Formula, Space group, Functional, Mass density [g/cm³], Mean nearest-neighbour distance [Å], Unit-cell edge length a [Å], Cell length b [Å], c [Å], Average distance from the Cd site to its 6 nearest neighbors [Å]
Mg3CdO4, Cmmm, hybrid DFT (HSE06), 5.014, 2.133, 6.178, 8.710, 3.069, 2.268